bare Mo(110), band of the skeletal bend at C bonded to three C and Ru (the 3rd highest in wavenumber of 3 such; 2 modes per cell) at the reacting site after the step Ru(dmbd)(CO)3 → Ru(dmbd)(CO)2* + CO* (dmbd = 2,3-dimethylbutadiene), 1.1 nm² cell; r2SCAN+rVV10 (remark: such values missed their lab check in r2SCAN+rVV10; the product may have lower forms); lowest harmonic frequency in the band 434 cm⁻¹; harmonic wavenumber of the highest mode in the band 441 cm⁻¹
phosphorus-doped oxide (PSG) with 1 P per 8 Si (Si32P4O74 cell), reaction P-O + H2S → P-SH + H-O of one molecule with one P-O bond, for cleavage of an individual 1.58 Å P–O bond chosen for a low-lying transition state, target P bearing 4 O, departing O shared by 1 P and 1 Si, bridging angle 143°; rev-vdW-DF2 on r2SCAN+rVV10 geometries (remark: not checked against measurements; the glass is a bond-switching model); pre-reactive complex energy relative to the separated reactants (free molecule and empty glass) -0.39 eV
I adsorbed on the Si-terminated (112) surface of tetragonal MoSi2 with 6.5 preadsorbed Br atoms per nm², slab area 1.24 × 10⁻¹⁴ cm² per cell; RPBE//rev-vdW-DF2 (remark: the same calculation in rev-vdW-DF2 missed its lab check on clean surfaces; the surface itself rearranges; the layer has a lower arrangement that the search missed); surface binding energy of the adsorbate, Eb (negative if bound) -1.30 eV; adsorption energy difference from the bare surface (positive if weaker) 1.02 eV
the gas-phase ion-pair formation e⁻ + MnCp(CO)2(CNMe) → MnCp(CO)2⁺ + CNMe⁻ (as loosely held pieces) + e⁻, CNMe: methyl isocyanide; r2SCAN-D4//ωB97X-D3(BJ) (remark: not checked against measurements; the double hybrid and the other functionals disagree; a ground state's spin is unsure); Eth (thermochemical, 0 K) 9.57 eV